## OH-terminated α-cristobalite SiO2(101) with 4.9 single Si-OH groups per nm², band of the Si-O stretch of OH bonded to Si (mixed with the bend of OH bonded to Si; motion of the slab's own bonds; the higher in wavenumber of 2 such; 5 modes per cell) at the reacting site before the step B-O-H* + HfCl4 → B-O-HfCl3* + HCl (earlier: BCl3 binds at O-H and loses Cl as HCl, then H2O replaces the grafted group's Cl with OH, releasing HCl (twice)), 1.6 nm² cell
GGA-PBEsol results
remark: not checked against measurements
infrared intensity (per cell, field normal to the surface): 120 km/mol